{"formula": "otherwise H-covered 4H-SiC(000-1) with bilayer steps", "case": "reaction Br* + H* → HBr(g) (recombinative desorption) at an atom of a step's edge and a top atom bonded to it (Si-Br and C-H), 2.62 nm² cell", "xc": "r2SCAN+rVV10", "remark": "this method missed its lab check on barriers; the saddle may be that of another motion", "forward activation energy [eV]": 3.65, "energy barrier of the reverse surface reaction, from adsorbed products [eV]": 0.11, "overall barrier height, largest energy difference between any state and a later, higher one, counting desorption [eV]": 3.93}
{"formula": "H-terminated Si(100)-(2×1), one H per dimer atom", "case": "etch step (*Si)SiCl3 → *SiCl + SiCl2(g) (SiCl2 leaving; once the site has reacted with 2 HCl), 1.18 nm² supercell", "xc": "HSE06-D3(BJ)//r2SCAN+rVV10", "remark": "r2SCAN+rVV10 missed its lab check on barriers", "barrier height [eV]": 1.65, "transition-state energy relative to the adsorbed products [eV]": 0.11, "maximum energy climb along the path through desorption, from any state to a later one [eV]": 2.07}
{"formula": "otherwise adsorbate-free GaN(11-20) surface", "case": "reaction NH3(g) + C2H5* → NH2* + C2H6(g) (exchange with a surface group; the molecule's H atom bonds to the surface group's C atom, and the rest of the molecule stays on the surface) at a surface Ga atom, co-adsorbed H on an adjacent N, slab supercell with 1.14 nm² surface area per side", "xc": "rev-vdW-DF2//r2SCAN+rVV10", "remark": "not checked against measurements", "activation energy from the adsorbed state [eV]": 1.75, "E_TS relative to separated reactants [eV]": 0.44, "energy barrier of the reverse surface reaction, from adsorbed products [eV]": 1.24}
{"formula": "Cu2O(100) with a bridging OH density of 5.6 nm⁻², as a model of the native oxide on Cu", "case": "reaction MoCl5 → MoCl4* + Cl*, surface cell area 1.43 nm²", "xc": "r2SCAN+rVV10", "remark": "this method missed its lab check on barriers; a lower path may exist; a spin crossing wasn't calculated; an electron probably moves on adsorption; includes a rearrangement of the surface", "activation barrier from the adsorbed state [eV]": 0.65}
{"formula": "bare Si0.5Ge0.5(100), with buckled dimers (p(2×2))", "case": "etch step Br2(g) → Br (on 1 Ge) + Br (on 1 Si) (Br2 breaking its Br-Br bond), cell area 1.22 nm²", "xc": "r2SCAN+rVV10", "remark": "not checked against measurements; no saddle was found; one random arrangement of the alloy", "activation barrier with respect to the path's initial configuration [eV]": 0.00}
{"formula": "bare (0001) face of low quartz (SiO2) terminated by siloxane groups", "case": "reaction MeOH → OMe* + H* (dissociative adsorption), cell area 1.44 nm²", "xc": "HSE06-D3(BJ)//r2SCAN+rVV10", "remark": "r2SCAN+rVV10 missed its lab check on barriers; a higher saddle may lie on the way; may be largely strain; the saddle covers only part of the step; the saddle may be that of another motion", "activation energy from the adsorbed state [eV]": 1.78, "TS energy relative to isolated reactants [eV]": 1.55}
{"formula": "amorphous TiO2 surface bearing 4.1 OH groups per nm²", "case": "reaction Hf(MeCp)2Me(OMe) → Hf(MeCp)2(OMe)* + Me* (Hf(MeCp)2Me(OMe) = methoxo(methyl)bis(methylcyclopentadienyl)hafnium), surface cell area 1.46 nm²", "xc": "r2SCAN+rVV10", "remark": "this method missed its lab check on barriers; a lower path may exist; one patch of a glass that a learned potential made; the saddle covers only part of the step", "activation barrier from the adsorbed state [eV]": 0.98, "E_TS relative to the separated reactants [eV]": -0.65}
{"formula": "pristine Cu(111)", "case": "reaction toluidine → C7H8N* + H* (by C-H scission; toluidine = p-toluidine), surface cell area 0.88 nm²", "xc": "RPBE//r2SCAN+rVV10", "remark": "r2SCAN+rVV10 missed its lab check on barriers", "activation barrier from the adsorbed state [eV]": 1.82, "E_TS relative to the separated reactants [eV]": 2.37}
{"formula": "Ge(100)-(2×1):H with one H per dimer atom", "case": "etch step (*Ge)GeF3 + HF(g) + H2O(g) → *GeH + GeF4(g) + H2O(g) (HF breaking the last Ge-Ge back bond, with H2O as the proton's relay; once the site has reacted with 2 HF), cell area 1.28 nm²", "xc": "HSE06-D3(BJ)//r2SCAN+rVV10", "remark": "r2SCAN+rVV10 missed its lab check on barriers", "activation energy from the adsorbed state [eV]": 2.42, "TS energy relative to isolated reactants [eV]": 1.47}
{"formula": "bare Mo(110)", "case": "reaction SiMe3(OMe) → SiMe3* + OMe* (SiMe3(OMe) = methoxytrimethylsilane), 1.12 nm² cell", "xc": "RPBE//r2SCAN+rVV10", "remark": "r2SCAN+rVV10 missed its lab check on barriers", "activation barrier from the adsorbed state [eV]": 0.78, "E_TS relative to the separated reactants [eV]": 1.18}
{"formula": "amorphous Ta2O5 surface bearing 4.7 OH groups per nm²", "case": "reaction O-H* + MoCl5 → O-MoCl4* + HCl at a full inhibitor layer of bis(dimethylamino)dimethylsilane (bound by SiMe2(NMe2)2 + H* → SiC4H12N* + C2H7N; 3.1 per nm²), less one molecule per cell,, surface cell area 1.27 nm²", "xc": "rev-vdW-DF2//r2SCAN+rVV10", "remark": "not checked against measurements; an unconfirmed saddle; one patch of a glass that a learned potential made; other bonds change too; the adsorbed precursor is ionized, so this holds only at about one per cell; the slab has a lower form", "activation barrier from the adsorbed state [eV]": 0.44}
{"formula": "amorphous Si3N4 with 4.3×10¹⁴ cm⁻² NH2 and 4.3×10¹⁴ cm⁻² NH", "case": "reaction C2H3O2* + H* → AcOH at a full inhibitor layer of acetic acid (bound by AcOH + NH2* → C2H3O2* + NH3; 4.3 per nm²), surface cell area 1.16 nm²", "xc": "ωB97M-V//r2SCAN+rVV10", "remark": "r2SCAN+rVV10 missed its lab check on layers' densities and losses; a higher saddle may lie on the way; its edge-sharing tetrahedra may be unusually reactive; one patch of a glass that a learned potential made; the saddle may be that of another motion; the slab has a lower form", "barrier height [eV]": 2.20}
{"formula": "clean (-111)-oriented slab of monoclinic ZrO2", "case": "etch step CF4(g) → CF3 (on 1 O) + F (on 1 Zr) (CF4 breaking its C-F bond), 1.33 nm² supercell", "xc": "RPBE//r2SCAN+rVV10", "remark": "not checked against measurements", "activation energy from the adsorbed state [eV]": 2.07, "transition state energy with respect to the separated reactants [eV]": 2.31, "reverse barrier [eV]": 3.39, "maximum energy climb along the reaction path, from any state to a later one [eV]": 2.31}
{"formula": "amorphous InGaZnO4 with 6.9 OH groups per square nanometer", "case": "reaction O-MoO2Cl* + H2O → O-MoO2(OH)* + HCl (co-reactant's ligand exchange; following O-H* + MoO2Cl2 → O-MoO2Cl* + HCl; the grafted Mo is bonded to one O and one OH of the surface), 1.16 nm² supercell", "xc": "RPBE//r2SCAN+rVV10", "remark": "r2SCAN+rVV10 missed its lab check on barriers; a higher saddle may lie on the way; no saddle was found; one patch of a glass that a learned potential made; the barrier may be largely the molecule's release from another site", "activation energy from the adsorbed state [eV]": 0.83}
{"formula": "pristine W(110)", "case": "reaction MoCl5 → MoCl5* (between the inhibitors) at a full inhibitor layer of C6H6 (bound by C6H6 → C6H5* + ½ H2; 2.7 per nm²), surface cell area 1.48 nm²", "xc": "optB88-vdW//r2SCAN+rVV10", "remark": "not checked against measurements; the adsorbed precursor is ionized, so this holds only at about one per cell; the inhibitors move aside, over an unknown barrier; the top may be a constrained point on the way into the layer", "activation barrier from the adsorbed state [eV]": 1.74}
{"formula": "amorphous Al2O3 surface bearing 7.2 OH groups per nm²", "case": "reaction CoCp(CO)2 → Co(CO)2* + C5H5* (CoCp(CO)2 = dicarbonyl(cyclopentadienyl)cobalt), surface cell area 1.11 nm²", "xc": "HSE06-D3(BJ)//r2SCAN+rVV10", "remark": "r2SCAN+rVV10 missed its lab check on barriers; a higher saddle may lie on the way; includes a surface proton's move; one patch of a glass that a learned potential made; other bonds change too; the saddle covers only part of the step; the slab has a lower form", "activation barrier from the adsorbed state [eV]": 2.11}